With r2SCAN, we obtain for Sr$_3$Ta$_2$Si$_2$N$_8$ in No. 29 a formation energy from the elements of -1.4 eV atom⁻¹.

Calculations on ZnSi$_2$Se in No. 160 with r2SCAN yield a formation energy from the elements of -0.3 eV atom⁻¹.

With r2SCAN, we obtain for DyCoGa$_5$ in No. 123 a formation energy from the elements of -0.5 eV atom⁻¹.

Calculations on Nb$_2$AsSe in No. 187 with r2SCAN+rVV10 yield a formation energy from the elements of -0.8 eV atom⁻¹.